Calculated properties

We ran PBEsol+DMFT on Ta2NbTe4 in Pm and found that its max. long-lived d moment (PM state) is 0.118 μB, its largest instantaneous d-shell moment m_inst is 1.712 μB and its quasiparticle mass enhancement factor m*/mb is 1.039.
We ran PBEsol+DMFT on Co_{Ge} (site 1 of 2) in GeS2 in Fdd2, no. 43 (1/12 substitution) and found that its max. long-lived d moment (PM state) is 1.284 μB and its largest instantaneous d-shell moment m_inst is 1.791 μB.
When Y2Ni2Ga in Immm, no. 71 is calculated with PBEsol+DMFT, the max. long-lived d moment (PM state) is 0.050 μB, the largest instantaneous d-shell moment m_inst is 1.010 μB and the quasiparticle mass enhancement factor m*/mb is 1.157.
When Sc4Ru3Rh in Fmmm, no. 69 is calculated with PBEsol+DMFT, the max. long-lived d moment (PM state) is 0.047 μB, the largest instantaneous d-shell moment m_inst is 1.417 μB and the quasiparticle mass enhancement factor m*/mb is 1.076.
When Ga_{Al} in Cu2Sb-type MnAlGe (1/8 substitution) is calculated with PBEsol+DMFT, the max. long-lived d moment (PM state) is 2.145 μB and the largest instantaneous d-shell moment m_inst is 2.707 μB.
We ran PBEsol+DMFT on the (100) surface of Co2PdNi in I-4m2 (5.4 Å film) and found that its max. long-lived d moment (PM state) is 1.872 μB and its largest instantaneous d-shell moment m_inst is 1.964 μB.
When Fe2ZnAl in P4/mmm, no. 123 is calculated with PBEsol+DMFT, the max. long-lived d moment (PM state) is 1.802 μB and the largest instantaneous d-shell moment m_inst is 2.282 μB.
When a (110) slab of Co5CuGa4 in P4/mmm, no. 123 (8.0-Å-thick slab) is calculated with PBEsol+DMFT, the max. long-lived d moment (PM state) is 1.168 μB, the largest instantaneous d-shell moment m_inst is 1.677 μB and the quasiparticle mass enhancement factor m*/mb is 2.611.
When Ru_{Si} (site 3 of 3) in Fe11Si5 in Pm-3m, no. 221 (1/10 substitution) is calculated with PBEsol+DMFT, the max. long-lived d moment (PM state) is 2.269 μB and the largest instantaneous d-shell moment m_inst is 2.572 μB.
When AgCrTeF2 in P2/m is calculated with PBEsol+DMFT, the max. long-lived d moment (PM state) is 3.493 μB and the largest instantaneous d-shell moment m_inst is 3.589 μB.
When Mg_{Si} in CuSiO3 in Pmma, no. 51 (with 25% magnesium) is calculated with PBEsol+DMFT (remark: not the ground state), the max. long-lived d moment (PM state) is 0.444 μB and the largest instantaneous d-shell moment m_inst is 0.888 μB.
We ran PBEsol+DMFT on a (110) slab of ScFeIrRh in F-43m, no. 216 (4.4-Å-thick slab) and found that its max. long-lived d moment (PM state) is 2.615 μB and its largest instantaneous d-shell moment m_inst is 2.834 μB.
We ran PBEsol+DMFT on TiTaW in P3m1 and found that its max. long-lived d moment (PM state) is 0.158 μB, its largest instantaneous d-shell moment m_inst is 1.602 μB and its quasiparticle mass enhancement factor m*/mb is 1.082.
We ran PBEsol+DMFT on Co_{Pt}^{×} in TiCo2Pt in P4/mmm, no. 123 (periodic cell with 32 atoms) and found that its max. long-lived d moment (PM state) is 0.451 μB and its largest instantaneous d-shell moment m_inst is 1.600 μB.
When a (110) slab of Co8Si in I4/mmm, no. 139 (10.4-Å-thick slab) is calculated with PBEsol+DMFT, the max. long-lived d moment (PM state) is 1.377 μB, the largest instantaneous d-shell moment m_inst is 1.775 μB and the quasiparticle mass enhancement factor m*/mb is 3.337.
When a (010) slab of ZnVO3 in Cmcm, no. 63 (20.3-Å-thick slab) is calculated with PBEsol+DMFT, the max. long-lived d moment (PM state) is 1.035 μB and the largest instantaneous d-shell moment m_inst is 1.639 μB.